We ran HSE on interstitial O near the interface of orthorhombic Hf0.5Zr0.5O2(100) on amorphous SiO2 (1.6 Å into the orthorhombic Hf0.5Zr0.5O2 from interface 2, bonded to 2 Hf + 1 O + 1 Zr at charge +2, bonded to 1 Hf + 2 Zr at charge -2) (remark: one site in one model; its depth differs with its charge; this method missed its lab check) and found that its CTL (+2/+1) relative to the o-Hf0.5Zr0.5O2 VBM is 0.68 eV, its (+2/+1) thermodynamic charge transition level referenced to the conduction-band minimum of orthorhombic Hf0.5Zr0.5O2, positive downward is 4.88 eV, its (+2/+1) charge transition level above the VBM of amorphous SiO2 is 1.11 eV and its trap level (+2/+1) below EC of a-SiO2 is 6.36 eV.

We ran r²SCAN on an O vacancy near the o-Hf0.5Zr0.5O2(100)/a-Al2O3 interface (1.9 Å into the amorphous Al2O3 from interface 2, at a site bonded to 3 Al) (remark: one site in one model; a metastable level in HSE06; not converged with the cell's size; the same calculation in HSE06 missed its lab check) and found that its CTL (+1/0) relative to the o-Hf0.5Zr0.5O2 VBM is 2.38 eV.